First-principles data

[r²SCAN+SOC] Sn4AuPdAg (P2/m, no. 10): calculated band gap = 0.00 eV
[WC] WK3S4 (001) (I-43m, no. 217), 15.2 Å slab: N(E) within ~0.2 eV of EF = 0.689 states/eV per atom
[PBEsol] ZnYGe (P63/mmc, no. 194), Al substituting for Zn (AlZn), site fraction 1/12: N(E) within ~0.4 eV of EF = 0.266 states/eV per atom
[LDA] CaSb2F12, neutral F vacancy (VF) (site 1 of 6) in a sheet, supercell of 30 atoms (remark: doubtful): EA = 7.64 eV
[r2SCAN] IrMgSrO6 (11-20) (P312, no. 149), 10.4 Å slab: E_surf = 0.47 J m⁻²
[r2SCAN] CuAu-type copper indium disulfide, Al substituting for In (AlIn), site fraction 1/8: cell parameter a = 3.905 Å, c = 5.465 Å, average distance from the dopant site to its 4 nearest neighbors = 2.286 Å, relative variation of the volume per atom = -1.817 %
[PBEsol] SnPb2SeTe2 (11-20) (P3m1, no. 156), 4.4 Å slab: EA = 3.63 eV
[HSE06] Y2Pt8P (Cm), neutral Pt vacancy (site 4 of 5), 33-atom cell, from the pure elements (remark: doubtful: it includes the strain energy of another functional's geometry): formation energy = 2.20 eV
[HSE12s] Ga5AgCa6 (Cmmm, no. 65), neutral native Ca interstitial (Ca_i), supercell of 36 atoms: N(E) within ~0.4 eV of EF = 0.414 states/eV per atom
[HSE06] Ga2Si2O7 (110) (C2/m, no. 12), 9.7 Å slab: calculated band gap = 5.00 eV
[TASK] ReMoTiS6, neutral Mo-on-S antisite (MoS) (next to 2 Mo and 1 Ti) in a sheet, supercell of 27 atoms: N(E) within ~0.4 eV of EF = 0.184 states/eV per atom
[r2SCAN] D022 VPd3 (I4/mmm), (100) surface, 7.6 Å film (remark: not the ground state; doubtful): vacuum work function = 4.75 eV
[HSE06] Ag2SrLi2P2 (R-3m, no. 166), Sn substituting for P (SnP), site fraction 1/8 (remark: doubtful: it includes the strain energy of another functional's geometry): substitutional energy = 1.60 eV
[LDA] Nb2MoSe2Te4 (P3m1), Bi substituting for Te (site 3 of 4), 1 in 16 (remark: doubtful: it includes the strain energy of another functional's geometry): substitutional energy = 0.73 eV
[r2SCAN] Nb3W (R-3m): N(E) within ~0.4 eV of EF = 1.093 states/eV per atom
[MACE-MPA-0 (machine-learned potential)] ZnCuPt2Sc4 (R-3m, no. 166): VRH shear modulus G = 42.12 GPa, Young's modulus (Voigt–Reuss–Hill average) = 110.6 GPa, elastic stiffness c11 = 160.0 GPa, elastic stiffness c12 = 71.87 GPa, elastic stiffness c13 = 64.88 GPa, elastic stiffness c33 = 164.3 GPa
[PBEsol] Ba2UNiO6 (Fm-3m) (remark: doubtful): net magnetic moment μ = 0.20 μB per atom
[PET-OMat-S (machine-learned potential)] Ba4Au3 (C2/m): V/N = 43.7 A^3/atom
[BEEF-vdW] Sc5Y3N8 (Cm, no. 8), neutral native N interstitial (N_i), 32-atom simulation cell, with respect to the elemental phases (remark: doubtful: it includes the strain energy of another functional's geometry): formation energy = 2.81 eV
[PBEsol] MgAs2O6 (P-31m, no. 162), neutral As vacancy (VAs), supercell of 27 atoms: net spin magnetisation per cell = 5 Bohr magnetons, max. atomic spin moment ms = 0.563 Bohr magnetons
[HSE06] InAu6Mg (P-6m2, no. 187), neutral Au vacancy (VAu) (site 1 of 2), supercell of 24 atoms: N(E) within ~0.4 eV of EF = 0.277 states/eV per atom
[vdW-DF-C09] Al8Cu2Co (001) (C2/m, no. 12), 9.9 Å slab: N(E) within ~0.2 eV of EF = 0.285 states/eV per atom
[HSE03+SOC] Zn2PtTa (110) (P4mm, no. 99), 4.0 Å slab (remark: doubtful): N(E) within ~0.2 eV of EF = 0.559 states/eV per atom
[r²SCAN+SOC] Sc4SbTe3 (Cmmm, no. 65), neutral native Sc interstitial (Sc_i), 32-atom simulation cell, with respect to the elemental phases (remark: doubtful: it includes the strain energy of another functional's geometry): formation energy = 3.09 eV